Crystal; Space group; System; Theory; Remark; Result
CH3CHCHCH2 on Mo(110); -; -; RPBE//rev-vdW-DF2; the same calculation in rev-vdW-DF2 missed its lab check; formation energy (against CH4(g) and H2(g)) 3.40 eV
bare RuAl(110); -; "surface Ru atom (bonded to 6 Al and 4 Ru, and to S of the adsorbate; 0.1 Å above the adsorbate-free surface's top heavy atom) beside reacted EtSH (split into C2H5S (on Ru) and H (on Ru)), coverage 1.00 per nm²"; RPBE ΔSCF on r2SCAN+rVV10 geometries; "its lab check passed, but had no case like this; its calibration, in a metal, may not carry over; other products may be lower"; core-level Ru 3d5/2 binding energy (from the Fermi level, calibrated to one measured line) 279.01 eV
low-density a-InGaZnO4 model with ρ = 5.53 g·cm⁻³; -; "O atom (bonded to 1 In and 2 Ga; to 2 In and 2 Ga without the defect; 3.68 Å from the defect) at an O vacancy (charge 0; the missing O was bonded to 2 In and 1 Zn; nearest metals In at 1.6 Å, In at 1.9 Å, Zn at 3.4 Å, Zn at 3.4 Å and Zn at 3.5 Å)"; HSE06 on r2SCAN geometries; "such values missed their lab check; a learned potential made the glass"; quadrupole coupling C_Q of ¹⁷O 2.94 MHz
GeH2(GeH3)-GeH3 + HF reaction in water (Ge-Ge cleavage, Ge cluster model); -; 3 additional explicit water molecules, 1 M etchant, direct pathway without adduct formation; PBE0-D3(BJ)/SMD//B3LYP-D4; "this method missed its lab check; ωB97M-V's barriers for Ge and SiGe are far above those from measured etch rates"; "Gibbs energy barrier at 25 °C (largest rise from the reactants or any minimum reached first) 163.4 kJ/mol; log10 of the Eyring rate per bond in s⁻¹ (25 °C, 1 mol/L of etchant) -15.8"
wurtzite AlN with La on 8.33% of the cation sites, with the dopants confined to every second basal plane; -; stress-free, Al44La4N48 cell; LDA; the same calculation in r2SCAN+rVV10 missed its lab check; electromechanical coupling kt² 5.6 %
hydrogenated a-Si containing 10 atomic percent hydrogen (represented by H12Si108); -; one Ar atom, lowest-energy solute site in one amorphous cell, centred 2.48 Å from the nearest atom of the solute-free host, minimum solute–host separation r(Ar–H) = 2.63 Å; r2SCAN on r2SCAN+rVV10 geometries; "not checked against measurements; a learned potential made the glass"; solution energy (from the free gas, negative if bound) 0.08 eV
co-substituted layered hexagonal AlN (no buckling allowed) with Be at a cation fraction of 8.33% and O at an anion fraction of 8.33%; -; fully relaxed, single Al44Be4N44O4 SQS; r2SCAN+rVV10; -; "volume per cation site 19.04 Å³; c/a ratio 1.268"
CF2CO* fragmentation step giving CF2* + CO* on an Ir(211) slab; -; -; optB88-vdW//rev-vdW-DF2; not checked against measurements; reaction energy (each species adsorbed separately) -1.76 eV
single gas-phase pair of neutral Y atoms; -; lowest-lying state found, classical elastic scattering, repulsive part of the interaction, vs. relative kinetic energy; scalar-relativistic LDA; not checked against measurements; "momentum-transfer cross section (at 100 eV) 4.96 Å²; momentum-transfer cross section (at 300 eV) 3.10 Å²; momentum-transfer cross section (at 1000 eV) 1.63 Å²; momentum-transfer cross section (at 3000 eV) 0.847 Å²"
amorphous ternary oxide containing indium and gallium in a mole ratio of 2 to 1; -; O atom (bonded to 3 In at 1.99 to 2.08 Å), no defects, quench #1; HSE06 on r2SCAN geometries; "such values missed their lab check; a learned potential made the glass"; quadrupole coupling C_Q of ¹⁷O 5.38 MHz
NiAl; Pm-3m; suspended (100)-oriented film, 0.72 nm in thickness,, 5 atomic layers, Al-terminated on both sides, ordered Cl adlayer of 6.1 atoms/nm² on the top surface, T = 300 K, transport along [011]; PBEsol on rescaled r2SCAN geometries; "not checked against measurements; for the clean film: a slightly lower magnetic state may exist"; ratio to the clean film's ballistic conductance (along the same crystal direction) 0.666
β-Ga2O3; C2/m; vacancy on O's site, threefold (two octahedral Ga neighbors) O site, charge +2; HSE06 (partly with r2SCAN force constants) + T-matrix; "not checked against measurements; the defect's scattering is probably a little low; a weak resonance can come from the cell's size; a lower structure may have been missed; this charge state may not be the stable one"; resonant phonon-scattering frequency 2.0 THz
Nb7B6C3; Cmmm; r2SCAN structure, axes a < c < b; r2SCAN + Boltzmann transport with a constant mean free path; "this method missed its lab check; so anisotropic that a polycrystal's value can lie far from the mean"; "apparent carrier density from the size of the mean Hall coefficient at 295 K 1.18 ×10²² cm⁻³; Hall mobility at 295 K per nm of mean free path 2.14 cm²/(V s)"
gas-phase dissociative electron attachment e⁻ + tmeda → CH2NMe2⁻ + CH2NMe2; -; parent molecule: tetramethylethylenediamine; PBE0-D3(BJ)//ωB97X-D3(BJ); not checked against measurements; thermochemical threshold energy at 0 K 3.27 eV
diamond cubic Si; -; (O_i + N_i) complex, charge +1, atom: O with 3 Si at 1.77 to 1.83 Å, part of the defect; r2SCAN ΔSCF; "such values missed their lab check; one k-point can split like atoms by about 0.3 eV"; "core-level O 1s binding-energy shift (relative to interstitial O at charge 0) 2.09 eV; initial-state part of the O 1s shift (relative to interstitial O at charge 0) 2.35 eV; final-state (screening) part of the O 1s shift (relative to interstitial O at charge 0) -0.26 eV"
coherently strained Pd on Zr(0001); -; -; r2SCAN+rVV10; "this method missed its lab check on wetting; the slab's magnetism may be an artefact"; "binding energy per atom of the first monolayer against free atoms (positive if bound) 5.41 eV; energy per atom to bury the first monolayer under the substrate's top layer 0.36 eV"
Ge-doped anatase TiO2 (5 Ge replacing Ti per 8 f.u.); -; one special quasirandom structure, stress-free, space group P2, ideal anatase axes ordered a ≤ b, monodomain, fixed strain, T = 0 K; PBEsol; the same calculation in r2SCAN+rVV10 missed its lab check; "mean static permittivity 17.7; static permittivity along a 19.5; static permittivity along b 19.5; static permittivity along c 13.9"
amorphous In-Ga-Zn oxide (In:Ga:Zn = 10:1:1); -; "O atom (bonded to 3 In and 1 Ga; 3.83 Å from the defect) at interstitial H (charge -1; as a hydroxyl; nearest metals In at 2.5 Å, In at 2.6 Å, In at 2.8 Å, In at 2.8 Å and Zn at 3.4 Å)"; HSE06 on r2SCAN geometries; "such values missed their lab check; a learned potential made the glass; it may ionize in a larger cell; metals trap two of the electrons, and in HSE06 such forms are almost never as stable as charge +1"; quadrupole coupling C_Q of ¹⁷O 2.51 MHz
gas-phase dissociative ionization e⁻ + Rh(MeCp)(cod) → Rh(MeCp)⁺ + cod + 2 e⁻; -; cod: 1,5-cyclooctadiene; PBE0-D3(BJ)//ωB97X-D3(BJ); not checked against measurements; thermochemical threshold energy at 0 K 9.94 eV
non-crystalline Si2N2O with functional groups at areal densities of 1.7 nm⁻² (NH2), 3.4 nm⁻² (OH) and 3.4 nm⁻² (NH); -; "etch step (*NH)(*O)SiF2 + HCl(g) → (*O)SiClF2···*NH2 (HCl adding across the Si-N back bond; once the site has reacted with 1 HF), Si site with initial bond lengths Si–F 1.58 and 1.60 Å, Si–O 1.62 Å, Si–N 1.68 Å, 1.18 nm² cell"; r2SCAN+rVV10; "one patch of a glass that a learned potential made; one site of one small amorphous model; other bonds change too; the saddle covers only a later part of the step; the surface is metastable, as it has a lower form"; "change in the cell's outward dipole (at the transition state, from the surface before the step) -0.73 e Å; Hirshfeld charge of the reacting Si atom (at the transition state) 0.54 e; Hirshfeld charge of the reacting N atom (at the transition state) -0.31 e; Hirshfeld charge of the reacting Cl atom (at the transition state) -0.38 e; Hirshfeld charge of the reacting H atom (at the transition state) 0.09 e"
H adsorbed on Co/Si-terminated CoSi2(110); -; H coverage 1.2 atoms/nm², lowest-energy site; BEEF-vdW on rescaled rev-vdW-DF2 geometries; the same calculation in rev-vdW-DF2 missed its lab check on pure metals; adsorption energy (H taken from gaseous ½ H2, negative if exothermic) -0.10 eV
SiN(C(CH3)(NCH3))(CH3) adsorbed on Ru/Si-terminated CsCl-type RuSi(110); -; -; rev-vdW-DF2; -; "shortest bond from adsorbate N to surface Si 1.94 Å; shortest bond from adsorbate Si to surface Ru 2.29 Å; shortest bond from adsorbate Si to surface Si 2.58 Å; longest C-N bond length within the adsorbate 1.47 Å; C-C bond length within the adsorbate 1.50 Å; N-Si bond length within the adsorbate 1.82 Å"
hydroxylated monoclinic HfO2(001), with 7.6 bridging OH per nm²; -; "surface Hf atom (bonded to 6 O, and to N of the adsorbate; 0.9 Å below the adsorbate-free surface's top heavy atom) beside the adsorbed product of the step O-H* + O-Hf(NEtMe)3* → (O)2Hf(NEtMe)2* + HNEtMe (earlier: Hf(NEtMe)4 binds at O-H and loses NEtMe as HNEtMe), coverage 0.95 per nm²"; r2SCAN on r2SCAN+rVV10 geometries; the product may have lower forms; "Bader charge of Hf (ground state) 2.63 e; Bader charge of Hf (with the core hole, counting its charge) 2.76 e"
anatase TiO2 with 1 Si for Ti in 8 formula units; -; (001) film at +2% biaxial strain, space group P-42m, the ideal anatase cell's axes a ≤ b; LDA; "the same calculation in r2SCAN+rVV10 missed its lab check; r2SCAN+rVV10 missed a lab check of how strain shifts anatase's soft mode"; "soft-mode frequency along a 122 cm-1; soft-mode frequency along b 122 cm-1; soft-mode frequency along c 232 cm-1; soft-mode share of the ionic permittivity along a 0.17; soft-mode share of the ionic permittivity along b 0.17; soft-mode share of the ionic permittivity along c 0.12"